Sn3S2Se4, Fe_Sn (next to 3 S and 3 Se) in a sheet, 1 in 9 by HSE06 (remark: doubtful) -> calculated widest band gap in the vicinity of the Fermi level 1.399 eV